- CuAl (space group C2/m), randomly placed Al vacancies, 6.0 per 100 lattice sites, or 12% of the Al sites: r2SCAN on PBEsol geometries N(E<sub>F</sub>) 0.25 states/(eV atom)
- hydroxylated m-ZrO<sub>2</sub>(-111) with 4.5 bridging OH/nm², MoO2Cl2 adsorbed on a full inhibitor layer of butanal (bound by butanal + H* → C4H9O*; 3.0 per nm²), supercell area of 1.33 nm²: transition-state theory on HSE06-D3(BJ)//r2SCAN+rVV10 (remark: not checked against measurements; it binds more strongly between the inhibitors; rates may be too high at low temperature; with estimated vibrations) E<sub>a</sub>(molecular desorption, 400 °C) in the Arrhenius rate law 1.43 eV, base-10 logarithm of the rate constant for desorption of the intact molecule in s⁻¹ at 250 °C 4.8, base-10 logarithm of the rate constant for desorption of the intact molecule in s⁻¹ at 400 °C 7.9, base-10 logarithm of the rate constant for desorption of the intact molecule in s⁻¹ at 550 °C 9.8
- PH<sub>3</sub> on TiN(111) terminated by a complete O layer in the following N positions, with H on one third of the O, coverage 1.08 × 10¹⁴ cm⁻², molecular state: r2SCAN+rVV10 (remark: an idealized termination) total Bader charge summed over the adsorbate atoms, net of nuclear charge 0.05 e, Φ(with adsorbate) − Φ(without adsorbate) -0.17 eV
- aqueous conversion of [Ca(C2H6O7P2)(H2O)5] (capped trigonal prismatic, singlet, ligand bound by 2 phosphoryl O, protonated at alcohol O and phosphoryl O ×2) to [Ca(C2H6O7P2)(H2O)4] (octahedral, singlet, ligand bound by 2 phosphoryl O, protonated at alcohol O and phosphoryl O ×2), balanced by liquid water; ligand, in any protonation state: 1-hydroxyethane-1,1-diphosphonate: PBE0-D3(BJ)/SMD//B3LYP-D4 with no outer waters (remark: not checked against measurements) ΔG°(25 °C) 11.9 kJ mol⁻¹
- hydroxylated β-Ga<sub>2</sub>O<sub>3</sub>(010) with 5.8 terminal and 5.8 bridging OH/nm², reaction O-GaMe2* + N2O → O-GaMe(OMe)* + N2 (oxidant's insertion; following O-H* + GaMe3 → O-GaMe2* + CH4; the grafted Ga is bonded to one O and one OH of the surface), surface supercell of 1.37 nm²: r2SCAN+rVV10 Bader charge of reacting Ga (TS) 1.66 e, Bader charge of reacting C (TS) -0.27 e, Bader charge of reacting N (TS) 0.07 e, Bader charge of reacting O (TS) -0.56 e
- bare NiSi(010), in the setting Pnma, whose b is the shortest axis, Si atom (bonded to 2 H and N, and to Ni of the surface) of intact adsorbed trisilylamine, coverage 0.89 per nm²: r2SCAN+rVV10 (remark: the thin slab distorts; the surface is metastable, as it has a lower form; partly dissociated, with a bond stretched by over 18%; at best metastable, as a reacted form is lower) length of the Si–H bond 1.49 angstrom, length of the Si–N bond 1.90 angstrom, d(Si–Ni_surf) 2.28 angstrom, vertical position with respect to the top non-H surface atom prior to adsorption 2.0 angstrom
- clean CoSi<sub>2</sub>(111) surface with Si–Co–Si trilayer termination, surface Co atom (bonded to 7 Si, and to S of the adsorbate; 0.5 Å below the adsorbate-free surface's top heavy atom) beside reacted H2S (split into SH (on Co and Si) and H (on Co)), coverage 0.91 × 10¹⁴ cm⁻²: r2SCAN ΔSCF on r2SCAN+rVV10 geometries (remark: its lab check passed, but had no case like this; other products may be lower) Co 2p3/2 BE shift from the substrate signal -0.17 eV, initial-state contribution to the Co 2p3/2 core-level shift relative to the substrate peak -0.02 eV, final-state contribution to the Co 2p3/2 core-level shift relative to the substrate peak -0.15 eV
- perovskite phase of CaTiO<sub>3</sub>, (001) film clamped to the lattice of SrRuO3, space group Pmn21: DFT-LDA (remark: not checked against measurements) strain energy with respect to the stress-free structure 75.3 meV per formula unit, average in-plane normal stress (positive in tension) 7.3 GPa, applied biaxial strain (positive for tension) 2.58 %
- two-atom system of uncharged As and Hf in free space, lowest-energy electronic solution found, vs. two non-interacting atoms: scalar-relativistic Hartree-Fock (remark: not checked against measurements) pair interaction energy at an interatomic distance of 0.8 Å 481.1 eV, pair interaction energy at an interatomic distance of 0.9 Å 296.1 eV
- amorphous Ta2O5 with 4.7 OH per nm², reaction [C4H9O3P]H* + HfCl4 → [C4H9O3P]HfCl3* + HCl at a full inhibitor layer of butylphosphonic acid (bound by BuPO3H2 + OH* → PC4H10O3* + H2O; 4.7 per nm²), 1.27 nm² cell, gas at 10 Pa: transition-state theory on ωB97M-V//r2SCAN+rVV10 (remark: not checked against measurements; one patch of a glass that a learned potential made; the slab has a lower form; with estimated vibrations) Arrhenius E<sub>a</sub> of the reaction from the adsorbed state at 250 °C 0.59 eV, log10 of the rate constant from the adsorbed state in s⁻¹ at 250 °C 5.7, log10 of the fraction of impinging molecules that react at 250 °C -6.4
- amorphous In-Ga-Zn oxide (In:Ga:Zn = 1:3:2), Zn atom (neighbours O at 2.01, 2.01, 2.09, 2.10 and 2.21 Å; nearest metal Ga at 2.88 Å; 2.74 Å from the defect) at an O vacancy (charge +2; the missing O was bonded to 2 In and 1 Zn; nearest metals In at 2.2 Å, In at 2.5 Å, Zn at 2.7 Å, Ga at 3.4 Å and Ga at 3.5 Å): r2SCAN meta-GGA (remark: not checked against measurements; a learned potential made the glass; includes a lasting rearrangement of the glass; without the cell's charged background, about 0.2 eV higher per unit of positive charge; with the core hole its sign may differ) initial-state zinc 1s core-electron binding energy minus its mean value in the film without defects 0.27 eV, initial-state contribution to the Zn 1s binding energy shift, referenced to the same atom with no defect present 0.67 eV
- 4H-SiC (space group P63mc), B on C's site, on the quasi-cubic site of C, net spin 2 μB at charge +1 and 1 μB at charge 0: r2SCAN meta-GGA (remark: one charge would lose its carrier to a band) generalised configuration coordinate offset ΔQ between the +1 and 0 charge states 0.58 amu^½ Å, largest shift in atomic position between the relaxed +1 and 0 charge states 0.05 angstrom